With DFT-r2SCAN, we obtain for PbTe in P6₃/mmc a formation energy per atom of -0.47 eV atom⁻¹. As measured, PbTe (Fm-3m) has a formation enthalpy of -70.7 kJ/mol (298 K). Calculations on a neutral O interstitial in α-Ti in P63/mmc (36-atom cell) with DFT-r2SCAN yield a largest displacement of a host atom of 0.040 Å. With DFT-PBE, we obtain for Co3Ir6Ag2Cu in Pm (remark: doubtful: it includes the strain energy of another functional's geometry) a formation energy per atom of 0.21 eV atom⁻¹. Calculations on a (100)-oriented GeSiO₄ surface in C2/m (13.1 Å film) with DFT-r2SCAN yield an ionisation energy of 6.62 eV. With AM05, we obtain for Rb replacing K in KO3Br in #160 (1 in every 7 substituted) (remark: doubtful: it includes the strain energy of another functional's geometry) a substitutional energy of -0.02 eV. With DFT (LDA), we obtain for a (11-20)-oriented KYF₄ surface in R-3m (8.1 Å film) a computed direct gap E_g,dir of 6.558 eV. Calculations on Mo substituting for W in NbWSe4 in P-3m1 (1 in 6) with PBE+D3(BJ) yield a density of electronic states g(E) within roughly 0.4 eV on either side of the Fermi level of 0.386 states/eV per atom. Calculations on an O substitutional on N (ON) (site 1 of 2) in beta-Si₃N₄ in P6₃/m (1 in 16) with DFT-PBE yield a lattice parameter a of 7.666 Å, a cell length c of 2.953 Å, a mean dopant-site bond length (CN = 3) of 1.824 Å and a relative change in volume per atom of 1.093 %. With DFT (LDA), we obtain for In₃Ga₂AlN₆ in P3m1 (remark: doubtful: it includes the strain energy of another functional's geometry) a formation energy per atom of -0.57 eV atom⁻¹. Calculations on a Ge substitutional on Al (GeAl) (next to 6 Al, 2 Ta and 4 Ti) in TiTaAl₂ in P2/m (1 in 18) with DFT-r2SCAN yield a substitutional energy of -0.10 eV. Calculations on a (11-20)-oriented CdZn₂S₂Se surface in P3m1 (7.9 Å film) with vdW-DF yield an ionisation energy of 6.01 eV. Calculations on a Sb substitutional on Si (SbSi) (next to 2 Ge and 2 Si) in Si₂CGe in Pmm2 (1 in 16) with GFN1-xTB (tight binding) yield a density of electronic states g(E) within roughly 0.4 eV on either side of the Fermi level of 0.140 states/eV per atom. Calculations on neutral antisite Co on the Pt sublattice (CoPt) (next to 2 Co, 2 Pt and 6 Si) in CoPt₂NiSi₄ in Pm (32-atom cell) with DFT-r2SCAN yield a mean outward NN displacement Δr around the defect of -0.072 Å and a largest displacement of a host atom of 0.147 Å. With PBE+D3(BJ), we obtain for a nanosheet of Bi₂Sb₂S₃Te₃ in C2/m (1 layer) an ionisation energy of 5.41 eV. Calculations on the (11-20) surface of CdScInO4 in R3m (8.7 Å film) with DFT (LDA) yield an ionisation energy of 5.85 eV. Calculations on SnGeSiN4 in Pm with DFT-PBEsol yield a lattice parameter a of 8.109 Å, a b-axis lattice constant of 3.117 Å and a cell length c of 8.139 Å.